Simulation summary

| crystal | space group | method | result | experimental value |
|---|---|---|---|---|
| La4SbAs2S | Imma | r2SCAN+rVV10 | Im ε_inter at ħω = 3 eV 7.7; Im ε_inter at ħω = 5 eV 7.6 | - |
| YScCu2 | Amm2 | DFT (r2SCAN) | Vzz at the Y nucleus -2.70 ×10²¹ V/m²; electric field gradient asymmetry η at the yttrium nucleus 0.21; Vzz at the Sc nucleus 1.13 ×10²¹ V/m²; electric field gradient asymmetry η at the scandium nucleus 0.01; magnitude of the Sc quadrupole coupling constant 6.00 MHz; highest NQR transition frequency for Sc 1.28 MHz | - |
| CsAuS2O8 | #14 | DFT (r2SCAN) | mean Cs Bader volume 36.6 Å^3; mean Au Bader volume 18.4 Å^3; mean S Bader volume 3.7 Å^3; mean O Bader volume 16.2 Å^3 | - |
| CuSrSbTe3 | #11 | r2SCAN+rVV10 | magnitude of the Cu quadrupole coupling constant 13.4 MHz; highest NQR transition frequency for Cu 6.73 MHz; Vzz at the Sb nucleus -6.23 ×10²¹ V/m²; electric field gradient asymmetry η at the antimony nucleus 0.43; magnitude of the Sb quadrupole coupling constant 81.8 MHz; highest NQR transition frequency for Sb 23.7 MHz | - |
| In2CdSe2S2 | #5 | hybrid DFT (HSE06) | calculated energy gap 2.1 eV | In2CdSe2S2 (phase not stated): band gap = 1.95 eV (298 K) |
| C20H26N4O6S2 | #2 | r2SCAN+rVV10 | ΔHf -0.2 eV/atom | - |
| Cs7Au5O2 | Immm | DFT (r2SCAN) | bulk modulus K 16 GPa | - |
| CdNa3Cs3Br8 | #166 | hybrid DFT (HSE06) | calculated energy gap 4.5 eV | - |
| Cu3YTe3 | #58 | DFT (r2SCAN) | Vzz at the Y nucleus -6.04 ×10²¹ V/m²; electric field gradient asymmetry η at the yttrium nucleus 0.06 | - |
| BaSi6 | #63 | DFT (r2SCAN) | Si–Si nearest-neighbor distance 2.39 Å; Ba–Si nearest-neighbor distance 3.21 Å | - |
| PaCs8O6 | #148 | hybrid DFT (HSE06) | calculated energy gap 0.0 eV | - |
| BiTl3Te | #11 | r2SCAN+rVV10 | wavelength at the reflectance minimum 660 nm; reflectance at the dip 52 % | - |